compound & theory & nearest-neighbor Ir distance at the lowest-energy site [Å] & vertical adatom height in the most favourable adsorption site, referenced to the clean surface's outermost atom [Å] & q$_{Bader}$ at the most stable adsorption site [e] & magnitude of the adatom's Hirshfeld magnetic moment (spin only) at the lowest-energy site [Bohr magnetons] & hcp versus fcc hollow energy difference, hcp minus fcc [eV] \\
\hline
single Ti adatom on Ir(111) with both in-plane lattice constants reduced by 1.5% & r²SCAN+rVV10 & 2.37 & 1.84 & 1.34 & 0.00 & -0.220 \\